Computed values

a single Cu adatom at a close-packed step, with Sn in every second site of its edge, of Cu(100)
functional: GGA-PBEsol
remark: the adatom is metastable, as it's lower once it enters or rearranges the surface; the added element's arrangement is assumed
energy at the step's foot relative to the terrace: -0.416 eV

one Mo adatom at the triangular-microfaceted B step of the Rh(111) surface
functional: GGA-PBEsol
remark: the adatom is metastable, as it's lower once it enters or rearranges the surface
energy at the step's foot relative to the terrace: -0.960 eV

one adsorbed Ir atom at an A-type step (square microfacet) of Ir(111) with an alternating Ir–Ni step edge
functional: r²SCAN+rVV10
remark: the adatom is metastable, as it's lower once it enters or rearranges the surface; the slab's magnetism may be an artefact; the added element's arrangement is assumed
energy at the step's foot relative to the terrace: -1.384 eV

single Ru adatom at a close-packed step on the Mo(110) surface
functional: RPBE
energy at the step's foot relative to the terrace: -0.161 eV

single Ru adatom at a B step (with a triangular microfacet) of Ru(0001), with Al in every third edge site
functional: RPBE
remark: functionals disagree on its spin; the added element's arrangement is assumed
energy at the step's foot relative to the terrace: -0.355 eV